[WC] InPd3 (Pm-3m), copper substituting for palladium, 1 in 24 (remark: doubtful: it includes the strain energy of another functional's geometry): substitution energy = 0.14 eV
[r2SCAN+rVV10] chalcopyrite silver indium ditelluride, bismuth substituting for indium, 1 in 10: substitution energy = 1.31 eV
[r²SCAN] C15 Cr2Nb (Fd-3m), lead substituting for niobium, 1 in 8: substitution energy = 1.48 eV
[r²SCAN] Zn3Be3SiGe5As12 (C2) (remark: doubtful): mean electron effective mass = 0.20 electron masses
[PBEsol] Ni3Pt3Ti2 (Pmmm), manganese substituting for titanium, 1 in 8: substitution energy = 1.71 eV
[HSE06] Sc3Ru2Ir (P4/mmm) (remark: doubtful: it includes the strain energy of another functional's geometry): formation energy = -0.91 eV per atom
[r2SCAN+SOC] CaYPt2 (Fm-3m), Al substituting for Pt, 1 in 16 (remark: doubtful): substitution energy = 1.89 eV
[r²SCAN] TiCoNiCu (F-43m): density of states within about 0.4 eV of the Fermi level = 0.546 states/eV per atom
[HSE06+D3(BJ)] HfTaSe2Te2 (P-1), neutral Se-on-Te antisite (next to 1 Hf and 2 Ta), 24-atom cell, from the pure elements (remark: doubtful: it includes the strain energy of another functional's geometry): formation energy = -0.62 eV
[HISS] MoZr2Ge2 (P4/mbm), hafnium substituting for zirconium, 1 in 12: density of states within about 0.4 eV of the Fermi level = 0.239 states/eV per atom
[PBEsol] NiCoV2Si2 (R-3m): volume = 13.4 Å³ per atom
[LDA] Pd3Rb2S4 (0 1 0) surface (Fddd), 10.7 Å film (remark: doubtful: it includes the strain energy of another functional's geometry): surface energy = 0.96 J/m²